Simulation summary

| Formula | Symmetry | Case | Functional | Remark | Result | experiment |
|---|---|---|---|---|---|---|
| KLuS2 | R-3m | +1.5% biaxial strain in the (10-10) plane | r²SCAN | - | lattice strain perpendicular to the (10-10) planes -0.797 % | - |
| PdCo5 | No. 155 | -1% [1-100] uniaxial strain | PBEsol | - | mean transverse normal strain 0.330 % | - |
| LuIn3 | Pm-3m | on the lattice of LaIn3 | PBEsol | doubtful | mean density of states in a window of roughly ±0.2 eV centred on EF 0.404 states/eV per atom; average band velocity magnitude at EF 8.063 10⁵ m/s | - |
| In3Ru | No. 136 | -3% [110] uniaxial strain | SevenNet-l3i5 (machine-learned potential) | - | E_strained − E_unstrained 6.044 meV atom⁻¹; axial stress under uniaxial loading (tensile positive) -2.782 GPa | - |
| GaInSe2 | No. 160 | 4 GPa | LAK | - | theoretical minimum direct energy gap 1.396 eV | - |
| CuCo2 | No. 164 | +1.5% isotropic strain within the (0001) plane | PBEsol | - | volume 10.9 Å3/atom | - |
| AuCu3-type Tl3La | - | - | PBEsol | - | C44 26.19 GPa; polycrystalline Poisson's ratio ν (Hill average) 0.307; longitudinal sound velocity vl (polycrystalline) 2.665 km/s; aggregate shear-wave velocity VS 1.406 km/s; θD from elastic constants 154.3 K | - |
| Zn3MgS4 | No. 156 | -1.2% [0001] uniaxial strain | PBEsol | - | minimum optical phonon frequency ω_min at the Γ point (imaginary modes negative) 47.30 cm⁻¹; mean electronic dielectric constant ε∞ 5.499; directionally averaged long-wavelength refractive index 2.345; refractive index difference ne − no -0.017 | - |
| cinnabar-type mercuric telluride | - | - | PBE | - | theoretical minimum direct energy gap 0.715 eV | HgTe (F-43m): band gap 0.0 eV (300 K) |
| CoNiSi4 | R-3m | -0.5% uniaxial strain along [1-100] | GFN1-xTB (tight binding) | - | E_strained − E_unstrained 0.103 meV atom⁻¹; axial stress under uniaxial loading (tensile positive) -0.495 GPa | - |
| GeSi3O8 | No. 42 | - | vdW-DF-cx | - | theoretical Eg 5.11 eV | - |
| ZrHfCl4F4 | No. 3 | - | LDA | doubtful | directionally averaged hole effective mass (harmonic mean) 1.361 m0 | - |
| WHfO5 | No. 6 | +3% (100) biaxial strain, out-of-plane dimension fixed | PBEsol | doubtful: the gap is so narrow that the bands may be crossed or inverted | theoretical minimum direct energy gap 0.244 eV | - |
| Pd2V3O9 | No. 9 | - | PBE+U | - | heat of formation -1.77 eV per atom | - |
| RbLiS2 | P3m1 | - | PBEsol | - | volume 26.1 Å3/atom | - |
| BiK2SbO6 | No. 146 | -4.5% (10-10) biaxial strain, out-of-plane dimension fixed | PBE0@PBE | - | theoretical minimum direct energy gap 4.072 eV | - |
| Mo3WSe12 | No. 6 | - | rVV10 | doubtful | conduction-band effective mass 0.77 m0 | - |
| SiC (silicon carbide) | No. 119 | +2% isotropic strain within the (001) plane | PBEsol | - | mean density of states in a window of roughly ±0.2 eV centred on EF 0.250 states/eV per atom; average in-plane stress (tensile positive) 3.517 GPa | - |
| PdPtSi | No. 156 | - | TPSS | - | mean density of states in a window of roughly ±0.2 eV centred on EF 0.280 states/eV per atom | - |
| WPtSi | Amm2 | - | revPBE | - | mean density of states in a window of roughly ±0.4 eV centred on EF 0.563 states/eV per atom | - |
| InB2N3 | No. 42 | - | rev-vdW-DF2 | - | density 4.027 g/cm3; mean nearest-neighbour distance 1.534 angstrom; lattice parameter along the a axis 2.724 angstrom; b-axis length 6.986 angstrom; c-axis length 15.47 angstrom; avg. NN distance at the In site (3 neighbors) 2.012 angstrom | - |
| Mo2As2O | No. 166 | - | PBEsol | - | mean density of states in a window of roughly ±0.2 eV centred on EF 0.696 states/eV per atom | - |
| GeSnSe2 | No. 28 | - | HSE06@PBE | - | theoretical Eg 0.71 eV | - |
| ZnCaO2 | No. 166 | - | rigid-ion Morse (force field) | - | volume 11.3 Å3/atom | - |